Pt3CuAl6 (space group P3m1), (11-20) surface, 4.2 Å film by PBEsol -> workfunction 4.7 eV
intermetallic Mg3ScNi4 (110) (space group P4/mmm, #123), 10.9 Å film by r²SCAN+rVV10 -> workfunction 4.1 eV